Computed values

[Zr(C4H3O6)(OH)2(H2O)2]⁻ in aqueous solution, distorted pentagonal bipyramidal, singlet, ligand bound by 1 alcohol O, 1 alcohol OH and 1 carboxyl O, protonated at coordinated alcohol O; ligand, in any protonation state: L-tartrate by B3LYP-D4/C-PCM with no outer waters -> bond length from Zr to the ligand's alcohol O 2.058 Å, Zr–O(carboxyl) distance 2.269 Å, d(Zr–OH, ligand alcohol) 2.493 Å, shortest bond distance r(Zr–OH) 2.013 Å, greatest zirconium–oxygen distance to coordinated OH⁻ 2.029 Å, shortest zirconium–water bond length 2.287 Å